Simulation summary

## Ru(0001)-(2×2) with 0.25 ML of O in hcp sites, surface Ru atom (bonded to H and 9 Ru, and to Si of the adsorbate; 1.2 Å below the adsorbate-free surface's top heavy atom) beside intact adsorbed SiH2(NMe2)2, areal coverage of 0.99 per square nanometer
RPBE ΔSCF on r²SCAN+rVV10 geometries results
remark: its lab check passed, but had no case like this; at best metastable, as a reacted form is lower; a bond of the surface opens
core-level Ru 3d5/2 binding energy (from the Fermi level, calibrated to one measured line): 279.88 eV
core-level Ru 3d5/2 binding-energy shift (relative to the substrate's own line): -0.12 eV